MnO6Sc2Ti (R3, No. 146) by r2SCAN+U => minimum Ti–O interatomic distance 1.91 Å, minimum Sc–O interatomic distance 2.04 Å, minimum Mn–O interatomic distance 2.08 Å
AsBr4Ca8P3 (R-3m, No. 166) by r2SCAN+rVV10 => minimum Ca–P interatomic distance 2.82 Å, minimum Ca–As interatomic distance 2.86 Å, minimum Ca–Br interatomic distance 3.16 Å
Sc2ZnAl3 (R-3m) by r²SCAN => minimum Zn–Al interatomic distance 2.63 Å, minimum Sc–Al interatomic distance 3.08 Å
Am5CmN6 (C2/m, No. 12) by r²SCAN => minimum Am–N interatomic distance 2.48 Å, Cm–N nearest-neighbor distance 2.52 Å